{"compound": "δ-dinickel silicide", "system": "r2SCAN-relaxed structure, b < a < c", "method": "LAK + Boltzmann transport with a constant relaxation time", "remark": "the same calculation in r2SCAN missed its lab check on Hall coefficients for a constant mean free path; the mean Hall coefficient's sign depends on the scattering that is assumed", "ordinary weak-field Hall coefficient at 295 K (negative if electron-like) (field along a) [×10⁻¹⁰ m³/C]": 0.599, "ordinary weak-field Hall coefficient at 295 K (negative if electron-like) (field along b) [×10⁻¹⁰ m³/C]": -2.41, "ordinary weak-field Hall coefficient at 295 K (negative if electron-like) (field along c) [×10⁻¹⁰ m³/C]": 3.01, "ordinary weak-field Hall coefficient at 295 K (negative if electron-like) (averaged over directions) [×10⁻¹⁰ m³/C]": 0.400}
{"compound": "cubic lanthanum hexaboride (LaB6)", "space_group": "Pm-3m, no. 221", "system": "r2SCAN-relaxed structure", "method": "r2SCAN with spin–orbit coupling + Boltzmann transport with a constant mean free path", "remark": "the same calculation in r2SCAN missed its lab check", "ordinary weak-field Hall coefficient at 295 K (negative if electron-like) [×10⁻¹⁰ m³/C]": -1.48}